DFT results

When A15 GeNb<sub>3</sub> in No. 223 is calculated with PBEsol+DMFT, the largest lasting magnetic moment of any d shell in the paramagnetic regime is 0.153 Bohr magnetons, the maximum short-time (τ = 0) d-shell moment is 1.724 Bohr magnetons and the quasiparticle mass enhancement is 1.121.

We ran PBEsol+DMFT on Cr<sub>V</sub> (site 3 of 3) in S<sub>8</sub>V<sub>5</sub> in No. 12 (sublattice concentration 1/10) and found that its largest lasting magnetic moment of any d shell in the paramagnetic regime is 1.892 Bohr magnetons and its maximum short-time (τ = 0) d-shell moment is 2.438 Bohr magnetons.